With PET-OMAD-S (machine-learned potential), we obtain for a neutral Sc vacancy in ScAl2As3 (space group P-6m2) (24-atom cell, from the pure elements) a formation energy of 3.88 eV. Calculations on the Ge$_{2}$N$_{2}$O (010) surface (space group Cmc2$_{1}$) (film thickness 11.7 Å) with DFT (PBE) yield a surface energy of 1.45 J/m2. With PBE+D3(BJ), we obtain for TaWS2Se2 (space group Cm) a lattice constant a of 25.27 Å, a lattice constant b of 3.293 Å, a lattice constant c of 5.708 Å, a density of 8.420 g/cm³, a mean distance to the nearest neighbour of 2.469 Å and a β of the conventional cell of 103.0 °. With DFT (r2SCAN), we obtain for the ZrHfC (100) surface (space group Pmn2$_{1}$) (film thickness 6.6 Å) a calculated band gap of 0.00 eV. With PET-OMat-S (machine-learned potential), we obtain for Ga$_{Mn}$ in Al$_{2}$MnTe$_{4}$ (space group Fmm2) (sublattice concentration 1/4) a substitution energy of -0.16 eV. With RPBE, we obtain for the zinc blende aluminium antimonide (110) surface (film thickness 13.1 Å) an electron affinity of 4.10 eV. In experiments on the (110) surface of AlSb (F-43m), the electron affinity is 3.65 eV (single crystal, (110) face, photoelectric threshold minus gap). With DFT (PBEsol), we obtain for ordered Al$_{0.2}$Sc$_{0.8}$N (space group I4/m) a lattice constant a of 6.939 Å and a lattice constant c of 4.422 Å. Calculations on neutral V$_{Te}$ (site 3 of 5) in ordered WS$_{0.75}$Te$_{1.25}$ (space group P3m1) (48-atom supercell, elemental reference states) with DFT-LDA (remark: doubtful: it includes the strain energy of another functional's geometry) yield a formation energy of 2.53 eV. With DFT (PBE), we obtain for the NaKSe (001) surface (space group Pnma) (film thickness 8.8 Å) a surface energy of 0.30 J/m2. Calculations on Br$_{S}$ (next to 3 Ge and 3 Sc) in Sc$_{2}$Ge$_{2}$S$_{5}$ (space group P$\bar{3}$m1) (sublattice concentration 1/20) with rev-vdW-DF2 yield a lattice constant a of 3.770 Å, a lattice constant c of 15.47 Å, a mean distance from the doped site to its 6 nearest neighbours of 2.935 Å and a change in volume per atom of 2.380 %. With DFT (r2SCAN), we obtain for the ordered In$_{0.6}$Al$_{0.4}$As (100) surface (space group Imm2) (film thickness 4.2 Å) an electron affinity of 3.64 eV. With DFT (r2SCAN), we obtain for TiGeSi (space group Fdd2) a formation energy of -0.44 eV/atom.